DFT results

Crystal, Space group, Case, Functional, Result
Be3Al2N4, "P63/mmc, #194", F-on-N substitution, "the study of a defect (r2SCAN, against HSE06's band edges)", defect formation energy at mid-gap under the most favorable growth conditions 0.48 eV
MoTe2O7, "P-1, #2", Co interstitial, "the study of a defect (r2SCAN+rVV10, against HSE06's band edges)", defect formation energy at mid-gap under the most favorable growth conditions 0.31 eV; mid-gap formation enthalpy ΔHf of the Co interstitial (Δμ_Co = 0 relative to the element) -1.08 eV
CaFe2O4-type monocalcium gallate, -, Ag interstitial, "the study of a defect (r2SCAN, against HSE06's band edges)", defect formation energy at mid-gap under the most favorable growth conditions 6.12 eV; mid-gap formation enthalpy ΔHf of the Ag interstitial (Δμ_Ag = 0 relative to the element) 6.12 eV
HgZn7S8, "P3m1, #156", P-on-S substitution, "the study of a defect (r2SCAN+rVV10, against HSE06's band edges, with one trapped carrier's self-interaction removed)", defect formation energy at mid-gap under the most favorable growth conditions 1.27 eV
antifluorite diberyllium carbide, -, H interstitial, "the study of a defect (r2SCAN+rVV10, against HSE06's band edges)", defect formation energy at mid-gap under the most favorable growth conditions 3.09 eV
Li2BaMgTe3, "C2/m, #12", Sb-on-Te substitution, "the study of a defect (r2SCAN, against HSE06's band edges)", defect formation energy at mid-gap under the most favorable growth conditions 1.08 eV
Cu2MgSiTe4, "I-42m, #121", H interstitial, "the study of a defect (r2SCAN+rVV10, against HSE06's band edges)", defect formation energy at mid-gap under the most favorable growth conditions 1.52 eV
LBO (LiB3O5), Pna21, interstitial H, "the study of a defect (r2SCAN, against HSE06's band edges)", defect formation energy at mid-gap under the most favorable growth conditions 2.12 eV